Mo2ReIr2B3 in P3m1 was studied in r2SCAN meta-GGA, where its mean atomic volume equals 11.9 Å3/atom. Within r2SCAN meta-GGA, CuBS₂ in Pna2₁ is found to have a mean atomic volume of 14.1 Å3/atom.